Calculated properties

With r2SCAN, we obtain for monoclinic NbAsP [C2/m, no. 12] a shear modulus (Hill average) of 100.7 GPa, a Young's modulus (Hill average) of 245.2 GPa, a Poisson's ratio (Hill average) of 0.218, a longitudinal speed of sound in a polycrystal of 6.608 km/s, a transverse speed of sound in a polycrystal of 3.969 km/s and an elastic Debye temperature of 506.2 K. Calculations on cubic AlCdIrTi [F-43m, no. 216] with HSE06 yield a calculated smallest direct gap of 1.427 eV. Calculations on tetragonal Ni4Ta [I4/m, no. 87] with rev-vdW-DF2 yield a density of states within about 0.2 eV of the Fermi level of 1.186 states/eV per atom. Calculations on ReO3-type calcium hexafluorozirconate (ε_biax = +0.8% in the (001) plane) with DD-RSH-CAM yield a calculated smallest direct gap of 14.37 eV.